Simulation summary

According to transition-state theory on rev-vdW-DF2//r2SCAN+rVV10, the reaction Mo(NtBu)2(NMe2)2 → Mo(NtBu)2(NMe2)* + NMe2* (Mo(NtBu)2(NMe2)2 = bis(tert-butylimido)bis(dimethylamido)molybdenum) at a full inhibitor layer of bis(dimethylamino)dimethylsilane (bound by SiMe2(NMe2)2 → SiC4H12N* + C2H6N*; 1.3 per nm²) on bare (110) face of tungsten (A = 1.48 nm², P = 10 Pa) (remark: not checked against measurements; a product has no bond to the surface, and might desorb; the inhibitors move aside, over an unknown barrier; with estimated vibrations) has a log10 of the reverse rate constant in s⁻¹ (250 °C) of -9.5. According to transition-state theory on r2SCAN+rVV10, the reaction C4H10O3P* + H* → BuPO3H2 at a full inhibitor layer of butylphosphonic acid (bound by BuPO3H2 + OH* → PC4H10O3* + H2O; 3.4 per nm²) on a-SiO2 with an OH site density of 4.1 sites/nm² (1.45 nm² periodic slab model) (remark: this method missed its lab check on layers' densities and losses; one patch of a glass that a learned potential made; other bonds change too; the slab has a lower form) has a log10 of the reverse rate constant in s⁻¹ (250 °C) of 0.8, a Arrhenius activation energy of desorption of the gaseous product (250 °C) of 2.73 eV, a log10 of the prefactor of desorption of the gaseous product in s⁻¹ (250 °C) of 20.4 and a log10 of the rate constant of desorption of the gaseous product in s⁻¹ (250 °C) of -5.8. According to transition-state theory on r2SCAN+rVV10, the reaction Ru(chd)(CO)3 → Ru(chd)(CO)2* + CO* (Ru(chd)(CO)3 = tricarbonyl(1,3-cyclohexadiene)ruthenium) at a full inhibitor layer of butanal (bound by butanal → C4H7O* + ½ H2; 3.8 per nm²) on bare Ru(0001) (1.57 nm² cell, gas at 10 Pa) (remark: not checked against measurements; a product has no bond to the surface, and might desorb; an unconfirmed saddle; with estimated vibrations) has a log10 of the reverse rate constant in s⁻¹ (250 °C) of -2.5. At the transition-state theory on optB88-vdW//r2SCAN+rVV10 level, the reaction MoOF4 → MoOF3* + F* at a full inhibitor layer of butanethiol (bound by BuSH → C4H9S* + ½ H2; 5.6 per nm²), less one molecule per cell, on bare TiN(100) (1.78 nm² cell, gas at 10 Pa) (remark: not checked against measurements; from a constrained structure, not a true saddle; the inhibitors move aside, over an unknown barrier; the reference layer relaxed to a lower form; the top may be a constrained point on the way into the layer; with estimated vibrations) shows a log10 of the reverse rate constant in s⁻¹ (400 °C) of 5.0. According to transition-state theory on rev-vdW-DF2//r2SCAN+rVV10, the reaction MoO2Cl2 → MoOCl2* + O* at a full inhibitor layer of butylamine (bound by BuNH2 → C4H10N* + ½ H2; 5.9 per nm²), less one molecule per cell, on bare (110) face of molybdenum (A = 1.54 nm², P = 10 Pa) (remark: not checked against measurements; from a constrained structure, not a true saddle; other bonds change too; the top may be a constrained point on the way into the layer; with estimated vibrations) has a log10 of the reverse rate constant in s⁻¹ (400 °C) of -11.5. At the transition-state theory on ωB97M-V//r2SCAN+rVV10 level, the reaction Hf(NEtMe)4 → HfC12H32N4(H)* (in which the surface's O-H bond parts, with what it took from the surface in brackets; Hf(NEtMe)4 = tetrakis(ethylmethylamido)hafnium) at a full inhibitor layer of trimethoxy(propyl)silane (bound by Si(nPr)(OMe)3 + H* → SiC5H13O2* + CH4O; 2.5 per nm²) on a-HfO2 with an OH site density of 6.7 sites/nm² (A = 1.19 nm², P = 10 Pa) (remark: not checked against measurements; an unconfirmed saddle; one patch of a glass that a learned potential made; other bonds change too; with estimated vibrations) shows a log10 of the reverse rate constant in s⁻¹ (250 °C) of 2.4. At the transition-state theory on optB88-vdW//r2SCAN+rVV10 level, the reaction O-H* + Hf(MeCp)2Me(OMe) → O-Hf(MeCp)2(OMe)* + CH4 (Hf(MeCp)2Me(OMe) = methoxo(methyl)bis(methylcyclopentadienyl)hafnium) on a-Al2O3 with an OH site density of 7.2 sites/nm² (A = 2.22 nm², P = 10 Pa) (remark: r2SCAN+rVV10 missed its lab check on sticking probabilities; one patch of a glass that a learned potential made; the slab has a lower form) shows a log10 of the reverse rate constant in s⁻¹ (250 °C) of -10.0 and a log10 of the reaction probability per collision (250 °C) of -1.3. At the transition-state theory on r2SCAN+rVV10 level, the reaction C4H10O3P* → C4H10O2P* + O* at a full inhibitor layer of butylphosphonic acid (bound by BuPO3H2 → PC4H10O3* + H*; 3.8 per nm²) on clean C54-TiSi2(001) surface (1.57 nm² periodic slab model) (remark: this method missed its lab check on layers' densities and losses; a higher saddle may lie on the way; the products may lie far above their lowest places; the slab has a lower form) shows a log10 of the reverse rate constant in s⁻¹ (250 °C) of 0.4. At the transition-state theory on r2SCAN+rVV10 level, the reaction N-H* + Ru(EtCp)2 → N-Ru(EtCp)* + EtCpH (Ru(EtCp)2 = bis(ethylcyclopentadienyl)ruthenium) at a full inhibitor layer of 2,2,6,6-tetramethyl-3,5-heptanedione (enol) (bound by Hthd + NH2* → C11H19O2* + NH3; 1.7 per nm²), less one molecule per cell, on amorphous Si3N4 with surface densities of 4.3 NH2 and 4.3 NH per nm² (A = 1.16 nm², P = 10 Pa) (remark: not checked against measurements; its edge-sharing tetrahedra may be unusually reactive; one patch of a glass that a learned potential made; the reference layer relaxed to a lower form; the slab has a lower form; with estimated vibrations) shows a log10 of the reverse rate constant in s⁻¹ (250 °C) of 7.8, a Arrhenius activation energy of desorption of the gaseous product (250 °C) of 1.60 eV, a log10 of the prefactor of desorption of the gaseous product in s⁻¹ (250 °C) of 18.4 and a log10 of the rate constant of desorption of the gaseous product in s⁻¹ (250 °C) of 2.9.